crystal optics for second-harmonic generation (r2SCAN+rVV10's bands, shifted to HSE06's gap) gives Pb2BO3F [P321] (wavelength: 1064) an optical birefringence at 1064 nm of 0.018.
crystal optics for second-harmonic generation (r2SCAN's bands, shifted to HSE06's gap) gives chalcopyrite CaGeN2 (wavelength: 1064) an optical birefringence at 1064 nm of 0.068 and a shortest phase-matching SHG output wavelength of 529 nm.
crystal optics for second-harmonic generation (r2SCAN's bands, shifted to HSE06's gap) predicts that RbHgCO3F [P-6] (wavelength: 1064) has an optical birefringence at 1064 nm of 0.109 and a shortest phase-matching SHG output wavelength of 382 nm.
crystal optics for second-harmonic generation (PBE's bands, shifted to HSE06's gap) predicts that Li2CaTiO4 [I-42m] (wavelength: 1064) has an optical birefringence at 1064 nm of 0.017 and a shortest phase-matching SHG output wavelength of 855 nm.
crystal optics for second-harmonic generation (r2SCAN's bands, shifted to HSE06's gap) predicts that MgCaSi2N4 [I-4] (wavelength: 1064) has an optical birefringence at 1064 nm of 0.023.
an independent-particle absorption spectrum (r2SCAN+rVV10, shifted to G0W0's gap) gives ReKP2 [P63/mmc] an optical birefringence at 1064 nm of 1.240, a real refractive index (1064 nm) of 3.83 and a computed optical absorption edge minus bandgap of 0.12 eV.
crystal optics for second-harmonic generation (r2SCAN's bands, shifted to HSE06's gap) predicts that Rb2KTeO3F [Cm] (wavelength: 1064) has an optical birefringence at 1064 nm of 0.044 and a shortest phase-matching SHG output wavelength of 363 nm.
crystal optics for second-harmonic generation (r2SCAN's bands, shifted to HSE06's gap) predicts that AlZnAgO3 [R3m] (wavelength: 1064) has an optical birefringence at 1064 nm of 0.036 and a shortest phase-matching SHG output wavelength of 763 nm.
crystal optics for second-harmonic generation (r2SCAN+rVV10's bands, shifted to HSE06's gap) predicts that CdLiPS4 [I-4] (wavelength: 1064) has an optical birefringence at 1064 nm of 0.003.
crystal optics for second-harmonic generation (r2SCAN's bands, shifted to HSE06's gap) gives AgNaKPS4 [I-4] (wavelength: 1064) an optical birefringence at 1064 nm of 0.062 and a shortest phase-matching SHG output wavelength of 563 nm.
crystal optics for second-harmonic generation (r2SCAN's bands, shifted to HSE06's gap) gives LiRb2PO4 [Cmc21] an optical birefringence at 1064 nm of 0.003.